{"formula": "bare (0001) surface of β-Si3N4", "case": "band of the C-H stretch of CH3 bonded to Si (the lower in wavenumber of 2 such; one mode per cell) at the reacting site after the step SiMe3(NMe2) → SiMe3* + NMe2*, cell area 1.5 nm²", "xc": "PBEsol", "remark": "the product may have lower forms", "average bond length for the stretching mode [Å]": 1.108}